First-principles data

compound; symmetry; system; functional; remark; result
zinc blende Al0.83Sc0.17N doped with 8.33% Gd on the cation sites; -; stress-free, one quasi-random Al36Sc8Gd4N48 cell; r2SCAN+rVV10; -; "effective coordination number of N 3.7; mean bond length of N 1.938 Å"
two-atom system of uncharged K and Xe in free space; -; lowest electronic state found, classical scattering by the repulsive part of the potential, by centre-of-mass energy; scalar-relativistic LDA; not checked against measurements; "momentum-transfer cross section (at 100 eV) 5.25 Å²; momentum-transfer cross section (at 300 eV) 3.00 Å²; momentum-transfer cross section (at 1000 eV) 1.46 Å²; momentum-transfer cross section (at 3000 eV) 0.714 Å²"
amorphous indium gallium zinc oxide with an atomic ratio of In:Ga:Zn = 2:1:2; -; "O vacancy holding one H (charge 0; as H on metal; the missing O was bonded to 2 In and 1 Ga; nearest metals Ga at 1.6 Å, In at 1.8 Å, In at 3.2 Å, Ga at 3.2 Å and Zn at 3.5 Å)"; hybrid DFT (HSE06); "not checked against measurements; a learned potential made the glass"; energy relative to the mean of the two neighbouring charge states (positive if this form is never stable) 1.29 eV
m-HfO2; -; molybdenum interstitial defect, charge +2, spin 1, about Ci symmetry, nucleus: Mo with 6 O at 2.05 to 2.37 Å and 2 Hf at 2.56 Å, part of the defect and with the most spin; hybrid DFT (HSE06); the ground state is unsure; "net spin on the atom (in its Voronoi cell) 1.559 electrons; net s spin on the atom (in its PAW sphere) 0.008 electrons; net p spin on the atom (in its PAW sphere) -0.002 electrons; net d spin on the atom (in its PAW sphere) 1.350 electrons; net f spin on the atom (in its PAW sphere) 0.001 electrons"
Ru(CH2C(CH)CH2) surface species on the (10-11) facet of Ru; -; -; rev-vdW-DF2; this method missed its lab check; formation energy (against Ru(s), CH4(g) and H2(g)) 3.33 eV
Ti(CH3)Cl3* + AlCl3* -> Ti(CH3)Cl2* + AlCl4* on γ-TiAl(110) with Al termination; -; -; RPBE//rev-vdW-DF2; "this method puts whole depositions too far uphill; may include the slab's own magnetism"; reaction energy (each species adsorbed separately) 0.70 eV
Ir_5/α-cristobalite SiO2(101), F coverage 4.9 per nm²; -; lowest form found, unreacted with the surface; DFT-PBEsol; "the same calculation in r2SCAN+rVV10 missed its lab check; an atom lies within the surface; a lower flat form between the capping groups may have been missed; rests on an intact structure that is metastable against reacting with the surface; a cluster reacted with the surface in this method; the flat form may be barely stable, or a saddle; the flat form isn't level"; "binding energy per atom against isolated adatoms (positive if bound) 3.11 eV; energy to detach one atom as an isolated adatom 4.19 eV"
gas-phase dissociation RhMeCl → RhCl + CH3; -; -; r2SCAN-D4//ωB97X-D3(BJ); not checked against measurements; bond dissociation energy at 0 K 2.21 eV
aqueous [TeO2(HO2)(OH)3]²⁻; -; "octahedral, singlet, ligand bound by 1 O, protonated at O; ligand, in any protonation state: peroxide"; B3LYP-D4/C-PCM with no outer waters; -; "O-H bond length of the most positive H 0.973 Å; zero-point energy 160.2 kJ/mol; coordination number of Te 6"
beta-Si3N4; -; nitrogen-site vacancy, on the N site with 3 Si neighbours at a mean 1.74 Å, net spin 1 μB at charge -2 and 0 μB at charge -3; DFT (r2SCAN); "a lower electronic state was found; such values missed their lab check"; "relaxation energy (charge -2, from the geometry of charge -3) 1.00 eV; Huang Rhys factor (charge -2, from the geometry of charge -3) 18; effective phonon energy (charge -2, along the -2/-3 configuration coordinate) 49 meV; relaxation energy (charge -3, from the geometry of charge -2) 0.86 eV; Huang Rhys factor (charge -3, from the geometry of charge -2) 15; effective phonon energy (charge -3, along the -2/-3 configuration coordinate) 49 meV"
C2H5(a) → CH3(a) + CH2(a) at the Si-terminated WSi2(112) surface, tetragonal polymorph; -; -; rev-vdW-DF2; this method missed its lab check; activation barrier from the adsorbed reactant 2.48 eV
H2O impurity (one molecule, intact or as two OH) in amorphous 5:1:3 In-Ga-Zn oxide; -; Fermi level at the conduction band minimum, against water vapour; hybrid DFT (HSE06); "a learned potential made the glass; not checked against measurements, and a related check on crystals missed; without dispersion"; "standard deviation over sites beside voids of the formation energy (charge 0, as two hydroxyls) 0.34 eV; standard deviation over sites beside voids of the formation energy (charge 0, as a whole molecule) 0.29 eV"
one Au atom on unsupported monolayer hexagonal BN containing a Stone-Wales defect; -; at its deepest site; r2SCAN+rVV10; the atom heals the defect; "height above the sheet's mid-plane 2.42 Å; Bader charge of Au -0.11 e; Hirshfeld moment of Au 0.81 μB; net spin moment 1 μB; shortest Au-N distance 2.39 Å"
bare Mo(110); -; "surface Mo atom (bonded to 10 Mo, and to O and C of the adsorbate; level with the adsorbate-free surface's top heavy atom; one of 2 alike) beside intact adsorbed RuCpEt(CO)2, coverage 0.89 per nm²"; r2SCAN on r2SCAN+rVV10 geometries; -; "Bader charge of Mo (ground state) 0.34 e; Bader charge of Mo (with the core hole, counting its charge) -0.12 e"
HBr on a suspended single layer of WS2; -; coverage 0.72 per nm², intact; rev-vdW-DF2//r2SCAN+rVV10; not checked against measurements; adsorption energy (negative if bound) -0.17 eV
slab model of the orthorhombic Pca21 Hf0.5Zr0.5O2 (101) surface (free-standing, 8 cation layers); -; polar axis c, Hf and Zr in alternate planes, with 4 H2O taken up on each face per 37 Å² cell; PBEsol on r2SCAN+rVV10 geometries; "not checked against measurements; it may have no barrier to the lower form; some molecules are loosely bound and turn easily; sensitive to the arrangement of H; only metastable"; vacuum level at the polarization's positive face minus that at its negative face -2.05 eV
bare Mo(110) versus amorphous SiO2 with 4.1 OH per nm²; -; initial uptake of tris(tert-butoxy)(hydroxy)silane with no inhibitor, precursor at 10 Pa; transition-state theory on optB88-vdW//r2SCAN+rVV10 (no better than guessing on published processes); "r2SCAN+rVV10 missed its lab check on sticking probabilities; first steps on ideal surfaces, not a film's selectivity; one patch of a glass that a learned potential made; the slab has a lower form; this approach missed its lab check on selectivity"; log10 of the uptake rate on Mo(110) over that on SiO2 (150 °C) 0.0
titanium nitride (TiN); Fm-3m; in tension along [111], other stresses relaxed; DFT-PBEsol; past the first instability in r2SCAN; "true tensile stress (at 17.5% tensile strain) 67.0 GPa; true tensile stress (at 20% tensile strain) 74.5 GPa; true tensile stress (at 22.5% tensile strain) 81.3 GPa; true tensile stress (at 25% tensile strain) 87.4 GPa; true tensile stress (at 27.5% tensile strain) 92.9 GPa; true tensile stress (at 30% tensile strain) 97.8 GPa"
the aqueous cleavage of the Si-O bond of Si(NHSiH3)(OSiH3)(OH)-OSiH3 (a cluster model of silicon oxynitride) by HF2⁻; -; 3 further explicit waters, etchant at 1 mol/L, associative path; ωB97M-V/SMD//B3LYP-D4; "this method missed its lab check; the vibrations don't confirm a saddle"; electronic energy of the second transition state relative to the separated reactants (H transfer) -44.7 kJ/mol
an O vacancy near the interface of amorphous Al2O3 on amorphous InGa3Zn2O8; -; 0.8 Å into the amorphous InGa3Zn2O8 from interface 2, total charge +2, reaction: H in the O vacancy + H on a nearby anion → the vacancy + H2; HSE06 + transition-state theory with a kT/h prefactor; "one path at one site in one model; the reactants have a lower arrangement; not checked against measurements"; "log10 of the zero-point-corrected forward rate per second (at 125 °C) 5.8; log10 of the zero-point-corrected forward rate per second (at 400 °C) 8.9"
GaEt3 adsorbed on bare wurtzite ZnO(10-10); -; coverage 0.75 per nm², intact; HSE06-D3//r2SCAN+rVV10; not checked against measurements; adsorption energy (negative if bound) -2.17 eV
gaseous RuBr2(CO)2; -; name: dibromodicarbonylruthenium; r2SCAN-D4//ωB97X-D3(BJ); "not checked against measurements; a ground state's spin is unsure"; adiabatic ionization energy 8.95 eV
amorphous In-Ga-Zn oxide (In:Ga:Zn = 1:3:2); -; O atom (bonded to 2 Ga and 1 Zn at 1.85 to 2.03 Å), defect-free, quenched sample 7; HSE06 on r2SCAN geometries; "such values missed their lab check; a learned potential made the glass; the sign means little, as η is near 1"; quadrupole coupling C_Q of ¹⁷O 5.21 MHz
3C-SiC; F-43m; strontium-for-silicon substitution, charge +2, 2 unpaired electrons; r2SCAN + T-matrix; "not checked against measurements; the defect's scattering is probably a little low; a weak resonance can come from the cell's size; leaves out scattering by the defect's spin or reorientation"; resonant phonon-scattering frequency 3.3 THz